Simulation summary

[r²SCAN+rVV10] β-Si3N4(0001) surface terminated with 6.0 NH2 and 6.0 NH per nm², band of the antisymmetric Si-N stretch of N bonded to Hf and two Si (one mode per cell) at the reacting site before the step N-HfCl3* + N2H4 → N-HfCl2(NHNH2)* + HCl (earlier: HfCl4 binds at N-H and loses Cl as HCl), 1.5 nm² surface cell (remark: such values missed their lab check in r2SCAN+rVV10): harmonic wavenumber = 1045 cm-1, harmonic wavenumber with D in place of H = 1044 cm-1
[r²SCAN+rVV10] amorphous SiO2 with 4.1 OH per nm², band of the Hf-Cl stretch of Cl bonded to Hf (one mode per cell) at the reacting site before the step (O)2HfCl2* + H2O → (O)2HfCl(OH)* + HCl (earlier: HfCl4 binds at O-H and loses Cl as HCl, then the grafted group loses Cl as HCl to another O-H), 1.5 nm² cell (remark: such values missed their lab check in r2SCAN+rVV10; one small patch, and a learned potential made the glass; less sure, as it couples to atoms that were held): harmonic wavenumber = 396 cm-1, harmonic wavenumber with D in place of H = 399 cm-1
[DFT-r2SCAN] wurtzite GaN (P6_3mc), pair made of S replacing N and a Ga monovacancy (SN–VGa), charge -1, C1 but nearly Cs symmetry, local vibrational mode: the 4th highest of 4, in a phonon gap (remark: its lab check passed, but had no case like this): harmonic wavenumber = 351 cm-1
[DFT-r2SCAN] zinc-blende GaAs, pair made of N replacing As and Sn replacing Ga (NAs–SnGa), charge -1, C3v symmetry, local vibrational mode: the only one, 2-fold degenerate: harmonic wavenumber = 606 cm-1, harmonic wavenumber (64-site cell, one k-point) = 575 cm-1, harmonic wavenumber (¹⁵N in place of ¹⁴N at the defect's N) = 587 cm-1
[r²SCAN+rVV10] adsorbate-free Cu(110), band of the symmetric N-C stretch of CH3 bonded to N (one mode per cell) at the reacting site after the step SiMe3(NMe2) → SiMe3* + NMe2*, 1.1 nm² surface cell (remark: such values missed their lab check in r2SCAN+rVV10; the product may have lower forms): harmonic wavenumber = 933 cm-1, harmonic wavenumber with D in place of H = 814 cm-1
[RPBE at r²SCAN's lattice] hexagonal La2O3 (P-3m1), pair made of Al replacing La and the H interstitial (Al_La–H_i), charge +1, C1 but nearly Cs symmetry, local vibrational mode: the highest of 7, mainly a stretch of O-H: harmonic wavenumber = 3373 cm-1
[DFT-PBEsol] hydroxylated α-Al2O3(0001), with 15.3 bridging OH per nm², band of the bend of OH bonded to two Al (the highest in wavenumber of 3 such; one mode per cell) at the reacting site after the step O-H* + SiPh(OMe)3 → O-SiPh(OMe)2* + MeOH, 1.4 nm² cell (remark: such values missed their lab check in r2SCAN+rVV10; the product may have lower forms): harmonic wavenumber = 992 cm-1
[r²SCAN+rVV10] Ge(111), with one H on each top Ge atom, band of the symmetric Si-C stretch of CH3 bonded to Si (one mode per cell) at the reacting site after the step Ge-H* + SiMe3(NMe2) → Ge-SiMe3* + HNMe2, 1.2 nm² cell (remark: the product may have lower forms): harmonic wavenumber = 631 cm-1, harmonic wavenumber with D in place of H = 565 cm-1
[DFT-PBEsol] otherwise H-terminated Si(111), band of the antisymmetric Si-H stretch of SiH2 bonded to two Si (one mode per cell) at the reacting site after the step Si2H6(g) → Si2H5* + H* (at two neighbouring top atoms (bare Si and bare Si)), 1.2 nm² surface cell (remark: the product may have lower forms): harmonic wavenumber = 2120 cm-1
[r²SCAN+rVV10] amorphous InGaZnO4 with 6.9 OH per nm², loss peak (mostly the O-H stretch of hydrogen-bonded OH bonded to Ga and In) in the infrared difference spectrum (after less before, reacting groups only, field normal to the surface, 20 cm-1 line width) of the step O-H* + O-WF5* → (O)2WF4* + HF (earlier: WF6 binds at O-H and loses F as HF), 1.2 nm² cell (remark: such values missed their lab check in r2SCAN+rVV10; one small patch, and a learned potential made the glass; the product may have lower forms): harmonic wavenumber = 3262 cm-1
[rev-vdW-DF2] bare W(110), band of the C-O stretch of CO bonded to Mo (the 3rd highest in wavenumber of 3 such; one mode per cell) at the reacting site after the step Mo(CO)6 → Mo(CO)5* + CO*, 1.1 nm² cell (remark: such values missed their lab check in r2SCAN+rVV10; the product may have lower forms): harmonic wavenumber = 1959 cm-1
[HSE06 at r²SCAN's lattice] 2H-AlN, pair made of Sc replacing Al and a N interstitial (Sc_Al–N_i), charge -1, Cs symmetry, local vibrational mode: the highest of 2: harmonic wavenumber = 1170 cm-1
[DFT-PBEsol] bare InP(110) surface, band of the symmetric C-H stretch of CH3 bonded to Si (3 modes per cell) at the reacting site after the step SiMe3(NMe2) → SiMe3* + NMe2*, 1.5 nm² surface cell (remark: the product may have lower forms): harmonic wavenumber (intensity-weighted mean) = 2913 cm-1
[rev-vdW-DF2] adsorbate-free Ir(111), band of the umbrella of CH3 bonded to C (2 modes per cell) at the reacting site before the step ZnEt* → Zn* + Et* (earlier: ZnEt2 dissociates at its bond to Et), 1.0 nm² surface cell (remark: such values missed their lab check in r2SCAN+rVV10): harmonic wavenumber (intensity-weighted mean) = 1355 cm-1
[rev-vdW-DF2] hydroxylated monoclinic HfO2(001), with 7.6 bridging OH per nm², band of the Mo-O stretch of O bonded to Mo (one mode per cell) at the reacting site after the step O-H* + O-MoO2Cl* → (O)2MoO2* + HCl (earlier: MoO2Cl2 binds at O-H and loses Cl as HCl), 1.1 nm² cell (remark: such values missed their lab check in r2SCAN+rVV10; the product may have lower forms): harmonic wavenumber = 986 cm-1
[rev-vdW-DF2] adsorbate-free Ru(0001), band of the symmetric Ru-C stretch of CH bonded to two C and Ru (2 modes per cell) at the reacting site after the step RuCp2 → Ru(C5H5)* + C5H5*, 1.0 nm² surface cell (remark: such values missed their lab check in r2SCAN+rVV10; the product may have lower forms): harmonic wavenumber (intensity-weighted mean) = 303 cm-1
[RPBE at r²SCAN's lattice] zircon-type ZrSiO4, pair made of La replacing Zr and the H interstitial (La_Zr–H_i), charge 0, C1 symmetry, local vibrational mode: the highest of 4, mainly a stretch of O-H (remark: rough, as the stretch pulls hard on its neighbours): harmonic wavenumber (96-site cell, one k-point) = 2956 cm-1
[HSE06 at r²SCAN's lattice] zinc-blende GaP, pair made of a P monovacancy and the H interstitial (V_P–H_i), charge -1, Cs symmetry, local vibrational mode: the 2nd highest of 3, a bend or wag of H across its bond to Ga: harmonic wavenumber (64-site cell, one k-point) = 586 cm-1
[RPBE at r²SCAN's lattice] wurtzite ZnO (P63mc), Ag on Zn's site next to Si on Zn's site, charge +2, C1 symmetry, local vibrational mode: the highest of 4, mainly a stretch of O-Si (remark: its lab check passed, but had no case like this): harmonic wavenumber = 886 cm-1
[rev-vdW-DF2] hydroxylated (001) face of monoclinic-phase ZrO2 with bridge-bonded OH at an areal density of 7.5 nm⁻², band of the O-H stretch of hydrogen-bonded OH bonded to two Zr (3 modes per cell) at the reacting site before the step O-H* + SiMe3(NMe2) → O-SiMe3* + HNMe2, 1.1 nm² surface cell (remark: such values missed their lab check in r2SCAN+rVV10): harmonic wavenumber (intensity-weighted mean) = 3395 cm-1
[RPBE at r²SCAN's lattice] cubic CaF2, pair made of the H interstitial and the H interstitial (H_i–H_i), charge 0, D3d symmetry, local vibrational mode: the highest of 3, mainly a stretch of H-H: harmonic wavenumber = 4533 cm-1
[DFT-HSE06] 2H-WSe2 (P6_3/mmc), pair made of N replacing Se and O replacing Se (NSe–OSe), 2H polytype, at the measured lattice, charge -1, C3v symmetry, local vibrational mode: the highest of 5, shared by the defect's N and O: harmonic wavenumber = 726 cm-1
[r²SCAN+rVV10] adsorbate-free Mo(110), band of the Si-H stretch of SiH bonded to four Mo (one mode per cell) at the reacting site after the step SiH2* → SiH* + H* (earlier: SiH4 dissociates at its bond to H, then the fragment gives H to the face), 1.1 nm² surface cell (remark: such values missed their lab check in r2SCAN+rVV10; the product may have lower forms): harmonic wavenumber = 2156 cm-1, anharmonic wavenumber (Morse estimate) = 2074 cm-1, harmonic wavenumber with D in place of H = 1553 cm-1
[rev-vdW-DF2] adsorbate-free Al(111), band of the Al-F stretch of F bonded to two Al (one mode per cell) at the reacting site after the step MoF6 → MoF5* + F*, 1.1 nm² surface cell (remark: such values missed their lab check in r2SCAN+rVV10; the product may have lower forms): harmonic wavenumber = 463 cm-1